First-principles data

Ru(0001), with a full layer of H in fcc hollows, C atom (bonded to 3 H and C; one of 3 alike) of intact adsorbed (3-aminopropyl)triethoxysilane, coverage 0.63 per nm² / RPBE ΔSCF on r2SCAN+rVV10 geometries (remark: its lab check passed, but had no case like this; at best metastable, as a reacted form is lower) / C 1s core-level binding energy (CLBE, Fermi-level reference, aligned to one measured peak): 284.92 eV
a shorted capacitor of wurtzite Al0.67Sc0.33N (0001) between Ti-ended TiN(111) electrodes, 8 cation planes thick, ordered alloy with zigzag chains of the rarer cation, rock-salt TiN strained to fit the film, abrupt single-domain model, with 1 N removed and 1 O added for each outermost cation at its top interface / TASK on r2SCAN+rVV10 geometries (remark: not checked against measurements; the electrode is strained by up to 5.6%; a band edge is near the Fermi level in r2SCAN+rVV10, so carriers may spill into the film) / Φ$_{Bn}$(P↑) − Φ$_{Bn}$(P↓), averaged over both interfaces: -1.30 eV
hafnium interstitial in amorphous Ni$_{60}$Nb$_{40}$, initial guess: largest voids, structure relaxed, mean across sites / DFT-r2SCAN (remark: not checked against measurements; a learned potential made the glass) / dissolution energy relative to bulk Hf: 0.66 eV / transition-state solution energy for the easiest hop, relative to bulk hafnium: 2.52 eV
CF$_{4}$/Pt(111) adsorption system / RPBE//rev-vdW-DF2 (remark: the same calculation in rev-vdW-DF2 missed its lab check) / adsorption energy (negative values indicate binding): 0.09 eV / formation energy relative to HF(g), CH$_{4}$(g) and H$_{2}$(g): 3.07 eV
gas-phase abstraction MoO2(acac)2 + CH3 → MoO2(CH3C(O)CHC(CH2)O)(acac) + CH4, acac: acetylacetonate / transition-state theory with Eckart tunneling on ωB97M-V//ωB97X-D3(BJ) (remark: not checked against measurements) / log10 k$_{HPL}$ at 100 °C (k in cm³/molecule/s): -18.0 / log10 k$_{HPL}$ at 200 °C (k in cm³/molecule/s): -17.2 / log10 k$_{HPL}$ at 300 °C (k in cm³/molecule/s): -16.5 / log10 k$_{HPL}$ at 400 °C (k in cm³/molecule/s): -16.1
oxygen vacancy near the a-SiO$_{2}$/a-InGaZnO$_{4}$ interface (model 2), depth in a-SiO$_{2}$ = 0.4 Å, relative to interface 1 / DFT-HSE06 (remark: one site in one model; a metastable level; includes a wider rearrangement of the stack; an unsure charge correction; this method missed its lab check) / (+2/+1) charge transition level above the VBM of amorphous InGaZnO$_{4}$: 1.86 eV
the gas-phase ligand exchange MoF5 + SiH2Cl2 → MoHF4 + SiHCl2F / ωB97X-D3(BJ) / Δ$_{r}$S(298 K, 1 bar): 1.2 J/(mol K) / change in zero-point energy on reaction: 0.8 kJ mol⁻¹
low-density a-InGaZnO$_{4}$ (5.24 g/cm³) with interstitial H, mean over samples / HISS + transition-state theory with r2SCAN prefactors (remark: a learned potential made the glass; the activation energy is too high, to judge by measurements) / trap-limited defect diffusivity at 100 °C as log10(D in cm²/s), E$_{F}$ at the CBM, trapping in charge state -1: -21.2 / trap-limited defect diffusivity at 200 °C as log10(D in cm²/s), E$_{F}$ at the CBM, trapping in charge state -1: -17.0 / trap-limited defect diffusivity at 300 °C as log10(D in cm²/s), E$_{F}$ at the CBM, trapping in charge state -1: -14.3
cubic La2O3 (Ia-3), Hf on La's site, on the 8a site with 6 O neighbours at a mean 2.45 Å, with the pure elements as reservoirs / DFT-HSE06 (remark: a hybrid suits this metal reservoir poorly; not checked against measurements) / defect formation energy at the valence band maximum (q = 0): 1.25 eV
the reaction H2* → 2 H* on Rh(111) precovered with 7.9 NH per nm², 1.01 nm² cell / harmonic transition-state theory on optB88-vdW//rev-vdW-DF2 (remark: the same calculation in rev-vdW-DF2 missed its lab check on clean surfaces' barriers; the layer rearranges into a higher form than its reference, and a lower one may exist) / log10 of the forward rate constant in s⁻¹ at 200 °C: 6.6 / log10 of the forward rate constant in s⁻¹ at 300 °C: 7.4 / log10 of the forward rate constant in s⁻¹ at 400 °C: 7.9 / log10 of the reverse reaction rate per site in s⁻¹ at unit coverages and 300 °C: 10.6 / log10 of the unblocked reaction probability per gas-surface encounter at 300 °C (no blocking by the layer): -5.0
amorphous In-Ga-O with In:Ga = 2:1, O atom (bonded to 1 In and 2 Ga; 3.06 Å from the defect) at an O vacancy holding one H (charge +1; as H on metal; the missing O was bonded to 2 In and 2 Ga; nearest metals Ga at 2.0 Å, In at 2.0 Å, In at 2.2 Å, Ga at 2.5 Å and Ga at 3.7 Å) / DFT-r2SCAN (remark: not checked against measurements; a learned potential made the glass; without the cell's charged background, about 0.2 eV higher per unit of positive charge; with the core hole its sign may differ) / ΔE$_{B}$(O 1s, initial state) with respect to the pristine-film O average: 0.03 eV / initial-state oxygen 1s core-electron binding energy minus that of the same atom without the defect: -0.09 eV
AlN(0001), with OH on three in four of the top Al atoms and H2O on the rest, reacted HF (split into F (with no bond to the surface) and H (on O)), coverage 1.00 per nm² / r2SCAN on r2SCAN+rVV10 geometries (remark: the slab has an unscreened polarization field; the surface is metastable, as it has a lower form; other products may be lower) / adsorption-induced vacuum level shift ΔE$_{vac}$ (relative to the surface without adsorbate): 0.51 eV
BP (F-43m) at 6.25% Si occupancy of the B site (2.7×10²¹ Si atoms per cm³), regularly spaced neutral dopants, constrained to the pristine r2SCAN cell, no SO coupling / LAK on r2SCAN geometries (remark: not checked against measurements) / Fermi energy referenced to the CBM (RBA, dopant-free host, same electron density): 0.460 eV / Fermi-level density of states N(E$_{F}$) for the same number of electrons in rigid host bands: 9.4e+21 per eV per cm³
beta-Ga2O3 (C2/m), N on O's site next to interstitial Li, charge +1, spin 1/2, on the O site with 3 Ga at a mean 1.87 Å, about C1 symmetry, nucleus: O with 3 Ga at 1.84 to 1.96 Å, 2.69 Å from the atom with the most spin / PBEsol on HSE06 geometries / a$_{iso}$(¹⁷O): -17.7 MHz / ¹⁷O anisotropic HFCC A$_{aniso}$ (A∥ = A$_{iso}$ + 2A_aniso): -13.3 MHz / eQV_zz/h at the ¹⁷O nucleus: 5.05 MHz / spin-up minus spin-down electron count in the atom's Voronoi cell: 0.081 electrons
initially clean W(110) with 7.1 H atoms added per nm², recoil ejection of H from the surface, single trajectory, topmost H bonded to 3 W atoms of the slab and given 3.254 eV of kinetic energy along the outward normal, 0.85 nm² supercell, T = 0 K / r2SCAN molecular dynamics / elevation of H relative to its starting height at an elapsed time of 2.22 fs: 0.54 angstrom / elevation of H relative to its starting height at an elapsed time of 4.83 fs: 1.06 angstrom / elevation of H relative to its starting height at an elapsed time of 8.44 fs: 1.58 angstrom / elevation of H relative to its starting height at an elapsed time of 12.9 fs: 2.01 angstrom / elevation of H relative to its starting height at an elapsed time of 20.33 fs: 2.51 angstrom
inward diffusion of O at the TiN(100) surface, 1.4 O atoms per nm², from the lowest-energy adsorption site to the lowest-energy subsurface site at depth ≤ 2.15 Å / rev-vdW-DF2 (remark: not checked against measurements) / overall activation energy (no ZPE): 3.25 eV / ZPE-corrected barrier minus uncorrected barrier: -0.01 eV / rate prefactor ν at 300 °C: 2.6e+12 s⁻¹
oxidative addition CoCl$_{2}$(g) + CH$_{4}$(g) → CoH(CH$_{3}$)Cl$_{2}$(g) / transition-state theory with Eckart tunneling on ωB97M-V//ωB97X-D3(BJ) (remark: this method missed its lab check on rates; needs a change of spin, so may be far slower; may be far slower at low pressure) / doublet-channel log_10[k$_{∞}$(100 °C)/(cm³ molecule⁻¹ s⁻¹)]: -46.6 / doublet-channel log_10[k$_{∞}$(200 °C)/(cm³ molecule⁻¹ s⁻¹)]: -39.2 / doublet-channel log_10[k$_{∞}$(300 °C)/(cm³ molecule⁻¹ s⁻¹)]: -34.4 / doublet-channel log_10[k$_{∞}$(400 °C)/(cm³ molecule⁻¹ s⁻¹)]: -31.0
baddeleyite-type HfO$_{2}$, H$_{i}$–Zr$_{Hf}$ pair, charge 0, spin 1/2, about C1 symmetry, nucleus: Hf with 7 O at 2.05 to 2.25 Å, 3.34 Å from the atom with the most spin / DFT-HSE06 (remark: hardly checked against measurements for such a metal; this charge is never the stable one; the isotropic part lacks core polarization) / ¹⁷⁷Hf principal hyperfine coupling constant (smallest in magnitude): 13.2 MHz / hafnium-177 hyperfine interaction tensor eigenvalue with the middle absolute value: 14.7 MHz / principal component of A(¹⁷⁷Hf) with the largest absolute value: 14.9 MHz
bismuth interstitial in amorphous Ru$_{50}$Zr$_{50}$, initial guess: largest voids, structure relaxed, mean across sites / RPBE on r2SCAN geometries (remark: not checked against measurements; a learned potential made the glass) / dissolution energy relative to bulk Bi: 0.64 eV / transition-state solution energy for the easiest hop, relative to bulk bismuth: 1.85 eV
α-AlF$_{3}$(01-12) + 1 AlF$_{3}$, ligand transfer F* + HI → I* + HF, which hands I to the added Al atom (originally bonded to 5 F), 1.92 nm² surface cell / r2SCAN+rVV10 / bond length of the newly formed I–Al bond in the product state: 2.44 angstrom
amorphous In-Zn-O with In:Zn = 2:1, H atom (neighbours Zn at 1.73 Å (which has 4 O), In at 1.83 Å (4 O); nearest O at 2.24 and 2.63 Å) at an O vacancy with one H 2.6 Å away (charge 0; as H on metal; the missing O was bonded to 3 In and 1 Zn; the metals nearest to the vacant site are In at 1.8 Å, Zn at 1.9 Å, In at 2.2 Å, In at 2.7 Å and In at 3.4 Å) / LAK on r2SCAN geometries (remark: a learned potential made the glass; the structure isn't a minimum in HSE06; it may ionize in a larger cell; this form is never the stable one in HSE06) / s-channel spin population in the atom's projector augmented-wave sphere: 0.011 electrons
hafnon (HfSiO$_{4}$), Mn$_{Hf}$ defect, spin state with total moment 4 μB for defect charge +1 and 3 μB for defect charge 0 / HISS (remark: the spin is unsure; this method missed its lab check) / charge-state transition level (0/1+) referenced to the VBM: 1.13 eV / charge-state transition level (0/1+) under the CBM: 7.08 eV
bare β-Si$_{3}$N$_{4}$ (10-10) surface, surface N atom (bonded to 3 Si; 2.0 Å below the adsorbate-free surface's top heavy atom; one of 2 alike) beside reacted SiCl4 (split into Cl2Si (on N) and 2 × Cl (on Si)), surface concentration Γ = 0.76 nm⁻² / PBEsol ΔSCF on r2SCAN+rVV10 geometries (remark: its lab check passed, but had no case like this; other products may be lower) / N 1s BE (vs. E$_{vac}$ of the adsorbate-free surface, one-point calibration to experiment): 403.55 eV / N 1s binding energy shift relative to the substrate peak: -0.11 eV
cubic BAs (F-43m), vacancy of As, net spin 0 μB at charge +1 and 1 μB at charge 0 / DD-r2SCAN (remark: the same atoms are lower as another defect; such values missed their lab check) / PL band width W(0 K) for electron capture by the +1 state: 0.10 eV / FWHM at 0 K of the luminescence from hole capture by a centre of charge 0: 0.10 eV